## reactant complex of the gas-phase oxidative addition Rh(hfac)(CO) + SiH2Cl2 → RhH(SiHCl2)(hfac)(CO), singlet; hfac: hexafluoroacetylacetonate
r2SCAN-D4//ωB97X-D3(BJ) results
remark: not checked against measurements
ΔH(298 K) relative to separated reactants: -130.1 kJ mol⁻¹

## aqueous reaction in which H2SO5 oxidizes GeH3-H at its Ge–H bond, 3 extra waters included explicitly, relative to the preassociated etchant at 1 M, single-step oxidation path
LC-ωPBE-D3(BJ)/SMD//B3LYP-D4 results
remark: this method missed its lab check; the change with temperature is unreliable; B3LYP-D4 and ωB97M-V disagree, so the saddle may be misplaced; ωB97M-V's barriers for Ge and SiGe are far above those from measured etch rates
log₁₀(k_TST/s⁻¹) per bond (80 °C, [preassociated etchant] = 1 M): -10.0
log₁₀(k_TST/s⁻¹) per bond (130 °C, [preassociated etchant] = 1 M): -7.9

## the aqueous oxidation of the Al-P bond of AlCl2(H2O)-PH2 (a cluster model of AlP) by Br2, 3 further explicit waters, etchant at 1 mol/L, multistep oxidation
LC-ωPBE-D3(BJ)/SMD//B3LYP-D4 results
remark: this method missed its lab check; the change with temperature is unreliable; rough, as its top isn't a saddle; the metal has fewer neighbors than in many solids, so may react far more easily than its film; the metal may hold too few waters; ωB97M-V's barriers on metals are below measured ones
per-bond log10 TST rate (rate in s⁻¹) for 1 M etchant at T = 80 °C: 10.9

## reaction Ti(N(CH3)2)3Cp(NH)* → Ti(HN(CH3)2)(N(CH3)2)2CpN* on N/Ti-terminated TiN(100)
harmonic transition-state theory on optB88-vdW//rev-vdW-DF2 results
remark: the same calculation in rev-vdW-DF2 missed its lab check on barriers; only an estimate, as no saddle converged; further bonds break past the saddle
log10(k_f/s⁻¹) at 200 °C: 3.1
log10(k_f/s⁻¹) at 300 °C: 5.0
log10(k_f/s⁻¹) at 400 °C: 6.3
log₁₀ of the backward rate constant k_b (s⁻¹) at 300 °C: 3.2

## Sb_Ta in a-Ta39Al14N47, site average
PBEsol on r2SCAN geometries results
remark: not checked against measurements; a learned potential made the glass
substitutional formation energy referenced to bulk Sb and bulk Ta: 2.84 eV

## InGaZnO4 in a low-density amorphous state at 5.24 g/cm³, O atom (of a hydroxyl; neighbours In at 2.17 Å (which has 6 O), In at 2.17 Å (6 O); H at 0.973 Å; 0.97 Å from the defect) at interstitial H (charge +1; as a hydroxyl; nearest metals In at 2.4 Å, In at 2.6 Å, Ga at 2.9 Å, Ga at 3.0 Å and Zn at 3.2 Å), 1 eV line broadening, absolute energy scale set by the measured peak of ZnO
r2SCAN with a full core hole results
remark: such values missed their lab check; a learned potential made the glass
onset energy of the oxygen K-edge NEXAFS spectrum at the 0.25 Mb level: 533.36 eV
centroid energy of the O K-edge absorption spectrum between 528 and 548 eV: 539.04 eV
X-ray absorption peak energy E_p (O K edge, 1st of 2 peaks): 535.5 eV
energy of the 2nd of 2 peaks in the O K-edge XANES: 540.1 eV

## Ti-doped Ge (Fd-3m, 3.4×10²⁰ cm⁻³, 0.781 at.% substitutional Ti), periodically repeated neutral dopants, lattice constants fixed at the undoped r2SCAN values, no SOC, L-point conduction band edge
LAK on r2SCAN geometries results
remark: not checked against measurements
conduction valley offset ΔE_Γ from the band edge (undoped host): 0.032 eV
doping shift ΔE_Γ − ΔE_c of the CB valley at Γ relative to the band edge: 0.003 eV
E_Δ − E_CBM (undoped, valley at k = 0.81 k_X): 0.300 eV
shift in CB valley position relative to E_C after doping, at 0.81 of the distance from the zone center to X: 0.094 eV

## splitting of adsorbed WOF4 into adsorbed WOF3 and one F adatom on the Si-terminated (112) face of tetragonal WSi2 precovered with fluorine at an areal density of 14.5 atoms/nm², surface cell area 1.24 nm²
harmonic transition-state theory on r2SCAN+rVV10//rev-vdW-DF2 results
remark: the same calculation in rev-vdW-DF2 missed its lab check on clean surfaces' barriers; the layer has a lower arrangement that the search missed; the surface itself rearranges; the layer rearranges into a higher form than its reference, and a lower one may exist; may include a further rebuilding of the surface; may be too fast, as any rise to the separated fragments isn't counted
log10(reaction probability per collision from the gas) at 300 °C, site blocking by the layer ignored: -16.6

## AlN (aluminium nitride), S_N–O_N center, charge +1, spin 1/2, about C1 symmetry, nucleus: N with 4 Al at 1.86 to 1.90 Å, 1.86 Å from the atom with the most spin
HSE06 results
remark: this charge is never the stable one
N_p↑ − N_p↓ in the atom's PAW sphere: 0.029 electrons

## amorphous 2:3:1 indium-gallium-zinc oxide, O atom (neighbours Ga at 1.83 Å (which has 3 O), Ga at 1.85 Å (4 O), Ga at 1.87 Å (5 O); 2.45 Å from the defect) at interstitial H (charge -1; as H on metal; nearest metals Ga at 1.6 Å, Ga at 2.3 Å, Ga at 2.5 Å, Ga at 2.7 Å and Ga at 3.0 Å)
LAK ΔSCF on r2SCAN geometries results
remark: not checked against measurements; a learned potential made the glass; usually not the lowest form at this charge; without the cell's charged background, about 0.2 eV higher per unit of positive charge
ΔBE(O 1s) relative to the O mean in the defect-free film: -0.11 eV

## O-covered Rh(111) at a coverage of 24.1 O atoms/nm², starting from the clean surface, reaction O(g) → O(surface), 0.75 nm² surface cell
rev-vdW-DF2//r2SCAN+rVV10 results
remark: r2SCAN+rVV10 missed its lab check; a rebuilt layer, which a real surface needn't reach; r2SCAN+rVV10's magnetism here may be an artefact
avg. reaction energy, zero to current coverage: -4.38 eV

## hexagonal AlN (P63mc) in which Se substitutes for 1.39% of the N (dopant concentration 6.7×10²⁰ cm⁻³), periodic neutral doping, host r2SCAN lattice, single mirror plane at the site, without spin-orbit coupling
TASK on r2SCAN geometries results
remark: not checked against measurements
majority-spin energy shift due to doping of the lowest-lying state of the split conduction band bottom: -1.624 eV
fraction of the majority-spin conduction-band-edge spectral weight in the lowest of its split levels: 8 %
change in energy on doping of the second-lowest component of the split majority-spin conduction band edge: 0.070 eV
percentage spectral weight of the second-lowest split CBM level, majority-spin channel: 86 %

## CH2 adsorbed on Mo(110) precovered with 2.3 (EtCp) per nm², 1.75 nm² cell
rev-vdW-DF2 results
remark: this method missed its lab check on clean surfaces
formation energy with CH4(g) and H2(g) as reference states: 0.32 eV

## Si3N4 (amorphous, surface NH2: 4.3 nm⁻², surface NH: 4.3 nm⁻²), etch step (*N)Si(OH)3 + H2O(g) → *NH + Si(OH)4(g) (H2O breaking the last Si-N back bond, with a neighbouring group of the surface as the proton's relay; once the site has reacted with 2 H2O), at the Si atom initially coordinated to three O at 1.62, 1.64 and 1.64 Å and one N at 1.75 Å, breaking the 1.75 Å bond, 1.16 nm² supercell
RPBE//r2SCAN+rVV10 results
remark: not checked against measurements; its edge-sharing tetrahedra may be unusually reactive; one patch of a glass that a learned potential made; one site of one small amorphous model; the surface is metastable, as it has a lower form
relative energy of the separated products (separated reactants = 0): -0.84 eV
energy change on forming the adsorbed products from the separated reactants: -0.67 eV
desorption energy of the gas-phase product: -0.18 eV

## dehydrated amorphous SiO2 with strained, exposed Si sites and 1.4 free OH/nm², N atom (bonded to 2 C and Zr) of intact adsorbed ZrCp(NMe2)3, at a coverage of 0.69/nm²
PBEsol ΔSCF on r2SCAN+rVV10 geometries results
remark: its lab check passed, but had no case like this; one small patch, and a learned potential made the glass; the surface is metastable, as it has a lower form; partly dissociated, with a bond stretched by over 18%; at best metastable, as a reacted form is lower
N 1s BE (vs. E_vac of the adsorbate-free surface, one-point calibration to experiment): 404.61 eV

## corundum-type gallium sesquioxide, Mn_Ga, charge state +1, 3 unpaired electrons, free-carrier scattering neglected, defect concentration 1 × 10²⁰ cm⁻³
HSE06 (partly with r2SCAN force constants) + T-matrix and Boltzmann transport results
remark: the same calculation in r2SCAN missed its lab check on dopants that give free carriers; the defect's scattering is probably a little low; leaves out scattering by the defect's spin or reorientation
300 K lattice thermal conductivity k_⊥c: 13.7 W m⁻¹ K⁻¹
lattice contribution to the thermal conductivity in the c direction at 300 K: 15.1 W m⁻¹ K⁻¹

## 4H-carborundum, C_i–Mg_Si center, 4H polytype, charge -1, spin 1/2, on the quasi-cubic site of Si, about Cs symmetry, nucleus: Mg with 5 C at 2.05 to 2.22 Å, part of the defect, 2.22 Å from the atom with the most spin
PBEsol on HSE06 geometries results
remark: the isotropic part lacks core polarization
²⁵Mg Fermi contact term a_iso: 0.67 MHz
anisotropic ²⁵Mg hyperfine coupling constant b (A∥ = a + 2b): 0.11 MHz

## indium zinc oxide (amorphous, 5 In per 1 Zn), O atom (of a hydroxyl; neighbours Zn at 2.17 Å (which has 4 O), In at 2.20 Å (5 O), In at 2.34 Å (3 O); H at 1.009 Å; 1.01 Å from the defect) at interstitial H (charge -1; as a hydroxyl; nearest metals Zn at 2.2 Å, In at 2.4 Å, In at 2.5 Å, In at 2.7 Å and In at 3.1 Å)
LAK on r2SCAN geometries results
remark: such values missed their lab check; a learned potential made the glass; the structure isn't a minimum in HSE06; it may ionize in a larger cell; metals trap two of the electrons, and in HSE06 such forms are almost never as stable as charge +1; includes a lasting rearrangement of the glass
electric quadrupole coupling constant C_Q of the O-17 nucleus: -3.68 MHz
asymmetry parameter η of the electric field gradient tensor: 0.72

## V2AlC (vanadium aluminium carbide) [P63/mmc], Li_Al
r2SCAN results
remark: not checked against measurements
Li impurity formation energy, referenced to bulk Li and bulk Al: 1.39 eV

## ZnS (zinc monosulfide) [F-43m], [110] tensile deformation with full transverse and shear relaxation
r2SCAN results
true stress in tension at 1% strain: 0.98 GPa
true stress in tension at 2.5% strain: 2.35 GPa
true stress in tension at 5% strain: 4.43 GPa
true stress in tension at 7.5% strain: 6.27 GPa
true stress in tension at 10% strain: 7.84 GPa
true stress in tension at 12.5% strain: 9.17 GPa

## GaAs (gallium monoarsenide), Na_Ga, defect charge of -2
HSE06 (partly with r2SCAN force constants) + T-matrix results
remark: not checked against measurements; the defect's scattering is probably a little low; a charged defect's resonance can depend on the cell's size
ν_res, lowest resonant scattering frequency of phonons, sharp or broad, from phase shifts: 1.5 THz

## amorphous 1:1:4 indium-gallium-zinc oxide, H atom (neighbours Zn at 1.73 Å (which has 3 O), In at 1.94 Å (5 O); nearest O at 2.70 and 2.75 Å) at an O vacancy holding one H (charge 0; as H on metal; the missing O was bonded to 1 In and 2 Zn; nearest metals Zn at 1.6 Å, In at 2.1 Å, In at 2.5 Å, Ga at 3.0 Å and Zn at 3.0 Å)
LAK on r2SCAN geometries results
remark: a learned potential made the glass; this form is never the stable one in HSE06
N_s↑ − N_s↓ in the atom's PAW sphere: 0.028 electrons

## diffusion of the interstitial N along the coincidence interface of tetragonal MoSi2(110) with β-Si3N4(0001), 3:1 heterointerface supercell, azimuthal angle 29.9°, misfit strain of 3.1% and 2.8% accommodated in Si3N4
RPBE results
remark: the same calculation in r2SCAN missed its lab check; an idealized interface
defect segregation energy with respect to bulk MoSi2 (negative = bound): -3.89 eV

## MoSi2 [I4/mmm], interstitial B next to a vacancy of Mo, in a hole beside the vacant site
r2SCAN + defect scattering theory results
remark: not checked against measurements; only the initial slope, as a whole at.% may add far less
direction-averaged residual resistivity per atomic percent in the dilute limit: 469 μΩ cm per at.%
dilute-limit defect resistivity per at.% for current along a: 511 μΩ cm per at.%
Δρ_0,c per at.% in the dilute limit: 385 μΩ cm per at.%

## single tin adatom at an A-type step, with its square microfacet, on Pd(111)
transition-state theory on PBEsol results
remark: the same calculation in r2SCAN+rVV10 missed its lab check on barriers; the prefactor is assumed, and may be tenfold off
exchange rate per path for step descent at 25 °C: 9.9e+06 s⁻¹
exchange rate per path for step descent at 100 °C: 1.1e+08 s⁻¹
exchange rate per path for step descent at 250 °C: 1.8e+09 s⁻¹
exchange rate per path for step descent at 400 °C: 8.4e+09 s⁻¹

## gaseous SiPh(OMe)3, name: trimethoxy(phenyl)silane
binary-encounter-Bethe (BEB) theory on Hartree-Fock orbitals with an ωB97M-V threshold results
remark: this method missed its lab check
maximum total electron ionization cross section σ_max: 27.0 Å²

## gas-phase dissociative attachment (e + TeH(NiPr2) → NiPr2⁻ + TeH)
ωB97M-V//ωB97X-D3(BJ) results
remark: not checked against measurements
thermochemical onset at 0 K: 0.84 eV

## HfSiO4 [I41/amd], Ag on Si's site
r2SCAN with HSE06 band edges results
remark: a further charge may be stable
maximum stable charge state, q_max: 1 e
minimum stable charge q_min: -3 e

## clean Ir(111), ordered monolayer of the thiol C10H5F17S (R-SH → RS* + ½ H2, R = 1H,1H,2H,2H-perfluorodecyl), surface density 2.24 molecules per nm², 1 in each cell
r2SCAN+rVV10 on rev-vdW-DF2 geometries results
remark: this kind of calculation missed its lab check; such changes were mostly too negative
work function change upon coating: -0.48 eV

## In0.5Ga0.5As(110)–Al2O3 interface structure, As atom (bonded to 1 Si at 2.42 Å, 1 Ga at 2.49 Å and 1 In at 2.67 Å; bonded to the added Si; 0.6 Å into the In0.5Ga0.5As from the interface) at a Ga dangling bond (backed by three As) with Si in place of the Ga (charge +1; spin moment 1 μB; 1.0 Å into the In0.5Ga0.5As from the interface) in a stack
PBEsol ΔSCF on HSE06 geometries results
remark: atoms' shifts narrowly missed their lab check; one small model of the interface; the alloy is an ordered stand-in; the mean of any spin-split line
As 3d CLS vs. the same atom with the defect absent: 0.53 eV

## Br-doped In2O3 (Ia-3, 9.5×10²⁰ cm⁻³, 2.08% of O sites substituted), periodic dopants in charge state q = 0, undoped lattice parameters from r2SCAN, w/o SOC
LAK on r2SCAN geometries results
remark: not checked against measurements
ε_F − ε_c: 1.161 eV

## In diffusion in bulk hcp Ru
r2SCAN results
remark: this method missed its lab check
E_a (diffusion, incl. any defect formation): 4.77 eV